Calculated properties

| Formula | Space group | Method | Remark | Energy of formation [eV per atom] | lab value |
|---|---|---|---|---|---|
| Ca2SeF2 | I4/mmm, tetragonal | PBEsol | - | -3.13 | - |
| NaCuZnSnSe4 | I-4 | HSE06 | - | -0.66 | - |
| Pb6ZnTe7 | I4/mmm, tetragonal | PBEsol | - | -0.31 | - |
| Na4PdPtSe4 | Cm, monoclinic | r2SCAN+D3(BJ) | doubtful: it includes the strain energy of another functional's geometry | -0.96 | - |
| SrMg2H6 | P4/mmm | MACE-MPA-0 (machine-learned potential) | - | -0.40 | - |
| In3P2As | C222 | PBEsol | - | -0.20 | - |
| Ca6Pb2NF | Fm-3m | PBEsol | - | -1.28 | - |
| Zr4Te3Se | I4mm | LDA | - | -1.03 | - |
| LuSc2AlO6 | R3 | WC | doubtful: it includes the strain energy of another functional's geometry | -3.41 | - |
| Cu2In | Cmcm, orthorhombic | vdW-DF3-opt1 | doubtful: it includes the strain energy of another functional's geometry | 0.03 | Cu2In (η, P63/mmc): formation enthalpy -24 kJ/mol |
| RbNaCdTe2 | I-4m2, tetragonal | PET-MAD-S 1.6+D3(BJ) (machine-learned potential) | - | -1.00 | - |
| Na2TlPSe4 | I-42m, tetragonal | r2SCAN+SOC | - | -0.70 | - |